Calculated properties

1T-TiS2 [P-3m1], Al substituting for Ti, 1 in 9; optB88-vdW (remark: doubtful: it includes the strain energy of another functional's geometry); substitution energy: 1.94 eV
In5N2P3 [Cm], Pb at the In position (PbIn) (site 4 of 5), sublattice concentration 1/15; r2SCAN; substitution energy: 1.35 eV
Li2MgBi [P4/mmm], In substituting for Bi, 1 in 8; RPBE (remark: doubtful: it includes the strain energy of another functional's geometry); substitution energy: 0.84 eV
Ga4TeSe3 [P3m1], Br substituting for Se (site 2 of 3), 1 in 12; r²SCAN+SOC (remark: doubtful: it includes the strain energy of another functional's geometry); substitution energy: 1.21 eV
Si2Sr [P4_332], As at the Si position (AsSi), sublattice concentration 1/16; r²SCAN+rVV10 (remark: doubtful: it includes the strain energy of another functional's geometry); substitution energy: -0.18 eV
B3 AlAs, Sb at the As position (SbAs), sublattice concentration 1/16; PET-OMat-S (machine-learned potential); substitution energy: 0.85 eV
ordered Cd0.4Zn0.6S [Cm], Mg at the Zn position (MgZn) (site 2 of 3), sublattice concentration 1/9; PBEsol; substitution energy: -1.25 eV
NiPt3Si4 [Pm], Ge at the Si position (GeSi) (next to 2 Ni and 4 Pt), sublattice concentration 1/16; r2SCAN (remark: doubtful: it includes the strain energy of another functional's geometry); substitution energy: 0.53 eV